Ge2SSe3 (Cm) / rVV10 / ΔH_f: -0.2 eV atom⁻¹
YNiCu (Pmma, #51) / PBEsol / ΔH_f: -0.3 eV atom⁻¹
Pt10PbSi (Pmmm, #47) / LDA (remark: doubtful: it includes the strain energy of another functional's geometry) / ΔH_f: -0.1 eV atom⁻¹
CdMg3S3Se (Pmm2) / PET-OMAD-S (machine-learned potential) / ΔH_f: -1.2 eV atom⁻¹
MgAu2SnSe4 (I-4) / r²SCAN+SOC / ΔH_f: -0.4 eV atom⁻¹
LaNiAs2 (P4/nmm, #129) / rMS-RPBEl / ΔH_f: -1.0 eV atom⁻¹
Cr2B (I4/mcm, #140) / WC / ΔH_f: -0.4 eV atom⁻¹
SiZr2N (Immm, #71) / rMS-RPBEl (remark: doubtful: it includes the strain energy of another functional's geometry) / ΔH_f: -0.5 eV atom⁻¹
Ni3AgCu2Al2 (R3m, #160) / r²SCAN+rVV10 (remark: doubtful: it includes the strain energy of another functional's geometry) / ΔH_f: -0.2 eV atom⁻¹
Ni2AgRu4 (Imm2) / r2SCAN (remark: doubtful: it includes the strain energy of another functional's geometry) / ΔH_f: 0.2 eV atom⁻¹
MgAgAlSe3 (Cm, #8), ordered Cm structure with 57% unlike-atom pairs / r²SCAN+rVV10 (remark: doubtful: it includes the strain energy of another functional's geometry) / ΔH_f: -0.9 eV atom⁻¹
Mg6SSe4Te (P3m1, #156) / PBEsol / ΔH_f: -1.2 eV atom⁻¹
La2Mg5Zn3 (C2) / optB88-vdW (remark: doubtful: it includes the strain energy of another functional's geometry) / ΔH_f: -0.1 eV atom⁻¹
SrAu3Ga (I4mm) / WC / ΔH_f: -0.5 eV atom⁻¹
Sr2AgBi (P4/mmm, #123), starting from P4/mmm structure 2 / AM05 (remark: doubtful: it includes the strain energy of another functional's geometry) / ΔH_f: -0.5 eV atom⁻¹
CoSn (C2/m, #12) / PBEsol / ΔH_f: -0.1 eV atom⁻¹ [measured: CoSn (P6/mmm): formation enthalpy -30.1 kJ/mol (298 K)]
ZrNb5C4 (P3m1, #156) / rev-vdW-DF2 (remark: doubtful: it includes the strain energy of another functional's geometry) / ΔH_f: -0.5 eV atom⁻¹
C24H15NF6O8S8 (P-1) / rVV10 / ΔH_f: -0.3 eV atom⁻¹
V2Mo5 (C2/m, #12) / OFR2 / ΔH_f: -0.1 eV atom⁻¹
Mo4Au3O12 (Im-3, #204) / HSE06 (remark: doubtful: it includes the strain energy of another functional's geometry) / ΔH_f: -1.2 eV atom⁻¹
ordered Au2Te0.5Se2.5 (I4/m, #87) / r2SCAN / ΔH_f: 0.1 eV atom⁻¹
Hg3Be4S3Te4 (R3m, #160) / r2SCAN / ΔH_f: -0.3 eV atom⁻¹
MoWIr4Al2 (P4/mmm) / PBEsol / ΔH_f: -0.6 eV atom⁻¹
Hf4TaC5 (I4/m) / HSE06 (remark: doubtful: it includes the strain energy of another functional's geometry) / ΔH_f: -1.0 eV atom⁻¹